| Compound | Space group | System | Theory | Remark | ΔE<sub>sub</sub> [eV] |
|---|---|---|---|---|---|
| Li<sub>2</sub>AgSn | F-43m | point defect Au<sub>Ag</sub>, 1 in 8 | DFT (PBE) | - | -0.63 |
| Ni2SiO4 | Fd-3m | Sb substituting for Si, 1 in 4 | MS2 | doubtful: it includes the strain energy of another functional's geometry | 5.24 |
| B<sub>6</sub>P<sub>5</sub>As | Cm | point defect S<sub>P</sub> (site 4 of 5), 1 in 15 | r2SCAN meta-GGA | doubtful | 1.89 |
| Zr2CS MAX phase | P63/mmc | B substituting for C, 1 in 8 | DFT (PBEsol) | - | 0.62 |